AlGaIn6N6P2 (space group Cm)
functional: SevenNet-0 (machine-learned potential)
remark: without LO-TO splitting
maximum zone-center phonon frequency (no LO-TO splitting): 525 cm⁻¹

Ca2HFBr2 (space group P-4m2)
functional: DFT (PBEsol)
remark: doubtful: it relaxed to a cell whose proportions differ from the given one's by over 8%; without LO-TO splitting
maximum zone-center phonon frequency (no LO-TO splitting): 950 cm⁻¹

Ti2Co4AgIr (space group P4/mmm)
functional: MACE-MPA-0 (machine-learned potential)
remark: without LO-TO splitting
maximum zone-center phonon frequency (no LO-TO splitting): 262 cm⁻¹

Pt5CdSi (space group P4/mmm)
functional: SG4
remark: without LO-TO splitting
maximum zone-center phonon frequency (no LO-TO splitting): 380 cm⁻¹

NiAg2CuO4 (space group P2/m)
functional: CHGNet 0.3.0 (machine-learned potential)
remark: without LO-TO splitting
maximum zone-center phonon frequency (no LO-TO splitting): 477 cm⁻¹

KTaO2 (space group R3m)
functional: SevenNet-l3i5 (machine-learned potential)
remark: without LO-TO splitting
maximum zone-center phonon frequency (no LO-TO splitting): 638 cm⁻¹

Cd2Al2SiGeO8F2 (space group C2)
functional: DFT (PBEsol)
remark: without LO-TO splitting
maximum zone-center phonon frequency (no LO-TO splitting): 920 cm⁻¹

CoNi4 (space group I4/m)
functional: DFT-LDA
remark: without LO-TO splitting
maximum zone-center phonon frequency (no LO-TO splitting): 287 cm⁻¹

Mn3Fe2Pt (space group P3m1)
functional: DFT (PBEsol)
remark: not the ground state; doubtful; without LO-TO splitting
maximum zone-center phonon frequency (no LO-TO splitting): 293 cm⁻¹

ordered Cs0.5Rb0.5H (space group P4/mmm)
functional: DFT (PBEsol)
remark: without LO-TO splitting
maximum zone-center phonon frequency (no LO-TO splitting): 716 cm⁻¹

C4H11NO2 (space group P21/c), at 4.5 GPa
functional: CHGNet 0.3.0+D3(BJ) (machine-learned potential)
remark: without LO-TO splitting
maximum zone-center phonon frequency (no LO-TO splitting): 3369 cm⁻¹

Sc3SnP2 (space group P63/mmc)
functional: HISS
remark: without LO-TO splitting
maximum zone-center phonon frequency (no LO-TO splitting): 373 cm⁻¹

Ba4CdO5 (space group I4/m)
functional: DFT (PBEsol)
remark: without LO-TO splitting
maximum zone-center phonon frequency (no LO-TO splitting): 337 cm⁻¹

GeSi8C (space group R3m)
functional: HSE06 hybrid DFT
remark: without LO-TO splitting
maximum zone-center phonon frequency (no LO-TO splitting): 757 cm⁻¹

BaScTe2F (space group P4/mmm)
functional: DFT (PBEsol)
remark: without LO-TO splitting
maximum zone-center phonon frequency (no LO-TO splitting): 327 cm⁻¹

C2As2F12N2Te4 (space group P21/c), at 2 GPa
functional: rVV10
remark: without LO-TO splitting
maximum zone-center phonon frequency (no LO-TO splitting): 2292 cm⁻¹

Pd2Co13 (space group P-1)
functional: PET-OMat-S (machine-learned potential)
remark: without LO-TO splitting
maximum zone-center phonon frequency (no LO-TO splitting): 254 cm⁻¹

YPd2In3 (space group P6/mmm)
functional: DFT (PBEsol)
remark: without LO-TO splitting
maximum zone-center phonon frequency (no LO-TO splitting): 249 cm⁻¹

Mo3B4 (space group Immm)
functional: MACE-MPA-0 (machine-learned potential)
remark: without LO-TO splitting
maximum zone-center phonon frequency (no LO-TO splitting): 731 cm⁻¹

V2C (space group P-3m1)
functional: SevenNet-l3i5 (machine-learned potential)
remark: without LO-TO splitting
maximum zone-center phonon frequency (no LO-TO splitting): 614 cm⁻¹

Sc5Co4Ge (space group P4/mmm)
functional: DFT (PBEsol)
remark: without LO-TO splitting
maximum zone-center phonon frequency (no LO-TO splitting): 315 cm⁻¹

LuNiPd3In (space group R3m)
functional: DFT (PBEsol)
remark: without LO-TO splitting
maximum zone-center phonon frequency (no LO-TO splitting): 310 cm⁻¹

BaLaPt4 (space group F-43m)
functional: r2SCAN meta-GGA
remark: without LO-TO splitting
maximum zone-center phonon frequency (no LO-TO splitting): 183 cm⁻¹

C6H4N2Se (space group P21/c)
functional: rVV10
remark: without LO-TO splitting
maximum zone-center phonon frequency (no LO-TO splitting): 3120 cm⁻¹